- amorphous Ga-Zn-O with Ga:Zn = 5:1, O atom (bonded to 3 Ga; 3.63 Å from the defect) at interstitial H (charge -1; as a hydroxyl; nearest metals Ga at 2.6 Å, Zn at 2.7 Å, Ga at 3.1 Å, Ga at 3.2 Å and Ga at 3.3 Å): LAK on r2SCAN geometries (remark: such values missed their lab check; a learned potential made the glass; metals trap two of the electrons, and in HSE06 such forms are almost never as stable as charge +1; includes a lasting rearrangement of the glass) ¹⁷O NMR quadrupolar coupling parameter C_Q 5.97 MHz
- an O vacancy holding one H in amorphous In-Ga-Zn oxide (In:Ga:Zn = 4:2:3), charge +1, with H bonded to Zn at 1.70 Å, Zn at 1.71 Å, and 2.70 Å from the nearest O: r2SCAN meta-GGA (remark: a learned potential made the glass; this method's wavenumbers just missed their lab check) wavenumber of the stiffest harmonic H mode 1624 cm^-1, Bader net charge on hydrogen -0.46 e
- CH3* + O* -> CH2* + OH* on Rh (211): RPBE//rev-vdW-DF2 (remark: not checked against measurements) reaction energy at infinite separation of the adsorbed species -0.17 eV
- an isolated pair of neutral Mn and Ru atoms, lowest electronic state found, head-on collision, by centre-of-mass energy: scalar-relativistic CCSD(T) (remark: not checked against measurements; less sure, as one determinant describes the pair poorly) minimum internuclear distance at a collision energy of 3 eV 1.585 Å, minimum internuclear distance at a collision energy of 10 eV 1.407 Å, minimum internuclear distance at a collision energy of 1000 eV 0.598 Å
- gas-phase dissociative electron attachment e⁻ + Co(C2Me2)(CO)(NO) → Co(C2Me2)(CO)⁻ + NO, C2Me2: 2-butyne: ωB97M-V//ωB97X-D3(BJ) (remark: not checked against measurements; spin-contaminated; a ground state's spin is unsure) 0 K thermochemical limit for the reaction 1.21 eV
- InGaZnO4 (R3m) with Zr on 25% of the Zn sites (3.1×10²¹ cm⁻³), crystal with Ga and Zn in separate layers, periodic array of neutral dopants, at the undoped r2SCAN lattice, no spin-orbit coupling: TASK on r2SCAN geometries (remark: not checked against measurements) impurity potential seen by electrons 2.69 eV from E_C at a crystal momentum transfer of 1.12 Å⁻¹ (rms matrix element × V_cell) 24 eV Å³
- CO2 adsorbed on bare Pt(111), coverage 0.94 per nm², intact: r2SCAN+rVV10 shortest nonbonded O···Pt distance between adsorbate O and surface Pt 3.16 Å, largest C-O bond length change upon adsorption 0.002 Å
- hydroxylated (101) surface of α-cristobalite SiO2, 4.9 OH nm⁻², all single silanols, reaction O-Sn(NMe2)3* + H → O-Sn(NMe2)2* + HNMe2 (ligand's removal by a hydrogen atom; following O-H* + Sn(NMe2)4 → O-Sn(NMe2)3* + HNMe2; the grafted Sn is bonded to one O of the surface), 1.63 nm² cell: HSE06-D3(BJ)//r2SCAN+rVV10 (remark: not checked against measurements) energy change on going from the separated reactants to the separated products -1.64 eV, energy of reaction from isolated reactants to isolated products, at the best site identified -1.78 eV, product-complex energy relative to the separated reactants (products adsorbed, not yet desorbed) -2.54 eV, E_des (product) 0.90 eV
- InCl3 adsorbed on the Ru(0001)(2×2)-O surface with O in hcp hollows at 1/4 ML, coverage 0.99 per nm², intact: rev-vdW-DF2 (remark: not checked against measurements; partly dissociated, with a bond stretched by over 18%; counts from the monomer, though the vapour can be largely dimers; at best metastable, as a reacted form is lower in r2SCAN+rVV10) adsorption energy, negative when adsorption is favourable -2.90 eV
- hydroxylated monoclinic HfO2(-111), with 2.3 terminal OH and 2.3 bridging OH per nm², surface Hf atom (bonded to 6 O, and to N of the adsorbate; 1.5 Å below the adsorbate-free surface's top heavy atom; one of 2 alike) beside intact adsorbed SiH2(NHtBu)2, coverage 0.76 per nm²: r2SCAN+rVV10 minimum bond distance r_min(Hf–O) 2.00 Å, longest Hf–O bond length 2.27 Å, substrate–adsorbate bond distance d(Hf–N) 2.27 Å
- wurtzite-type CoO(0001) surface with a bridging OH coverage of 5.7 nm⁻² (model of the native oxide of Co), reaction [C6H6N]* + Ru(EtCp)2 → EtCp* + [C6H6N]Ru(EtCp) (Ru(EtCp)2 = bis(ethylcyclopentadienyl)ruthenium) at a full inhibitor layer of aniline (bound by aniline + OH* → C6H6N* + H2O; 3.6 per nm²), less one molecule per cell,, 1.40 nm² cell: HSE06-D3(BJ)//r2SCAN+rVV10 (remark: not checked against measurements; from a constrained structure, not a true saddle) transition-state level, with the zero of energy at the separated reactants 2.25 eV, activation energy E_a referenced to the adsorbed state 3.36 eV
- gaseous MoH2Cl2, name: dichlorodihydridomolybdenum: r2SCAN-D4//ωB97X-D3(BJ) (remark: not checked against measurements) first vertical ionization energy 8.89 eV, EA_v 1.69 eV, adiabatic electron affinity 2.28 eV, E(neutral) − E(anion) at the anion's equilibrium geometry 2.73 eV
- carbon (Fd-3m, cubic), substitutional Bi, charge +1, no free-carrier scattering, 1e20 defects/cm³: r2SCAN + T-matrix and Boltzmann transport (remark: this method missed its lab check on dopants that give free carriers) mean defect scattering rate of 4 THz phonons 98 ns⁻¹, mean defect scattering rate of 6 THz phonons 330 ns⁻¹, mean defect scattering rate of 8 THz phonons 80 ns⁻¹, mean defect scattering rate of 12 THz phonons 64 ns⁻¹, mean defect scattering rate of 16 THz phonons 110 ns⁻¹, mean defect scattering rate of 24 THz phonons 120 ns⁻¹
- aqueous cleavage of the Zn-O bond of Zn(OH)(H2O)2-OGa(OH)2(H2O) (a cluster model of an oxide of In, Ga, Zn or Sn, such as IGZO or ITO) by HF with H3O⁺, 3 further explicit waters, etchant at 1 mol/L, its parts already together, a path on which the metal first binds the new group: r2SCAN-D4/SMD//B3LYP-D4 (remark: this method missed its lab check; the change with temperature is unreliable; the metal has fewer neighbors than in many solids, so may react far more easily than its film; the metal may hold too few waters; ωB97M-V's barriers on metals are below measured ones; forms with a further bridge, which can be much lower, were left out) per-bond log10 TST rate (rate in s⁻¹) for 1 M preassociated etchant at T = 80 °C 9.1
- a shorted capacitor of polar (Pca21) Hf0.5Zr0.5O2 (111) between Rh(111) electrodes, 8 cation planes thick, ordered alloy, fcc Rh strained to fit the film, abrupt single-domain model, polarization counted from cubic fluorite: PBEsol with a finer k-mesh on r2SCAN+rVV10 geometries (remark: the same calculation in r2SCAN+rVV10 missed its lab check; includes any change in the interface's bonding) Δφ_Bn on switching P from pointing toward the electrode to pointing away from it -0.10 eV
- WCl2* + H* -> WCl* + HCl* on W (110): harmonic transition-state theory on optB88-vdW//rev-vdW-DF2 (remark: the same calculation in rev-vdW-DF2 missed its lab check on barriers; only an estimate, as no saddle converged) log10 of the forward rate coefficient in s⁻¹ per surface site at 200 °C, for unit coverages of the reactants -13.4, log10 of the forward rate coefficient in s⁻¹ per surface site at 300 °C, for unit coverages of the reactants -8.3, log10 of the forward rate coefficient in s⁻¹ per surface site at 400 °C, for unit coverages of the reactants -4.7, base-10 logarithm of the per-site reverse rate constant in s⁻¹ at 300 °C and unit coverages 10.8